{"formula": "SiCl(CH3)3 + SiH4 → CH3Si(CH3)2SiH3 + HCl (silylation, gas phase)", "xc": "PBE0-D3(BJ)//ωB97X-D3(BJ)", "remark": "not checked against measurements", "reaction enthalpy at 298 K [kJ/mol]": 108.8}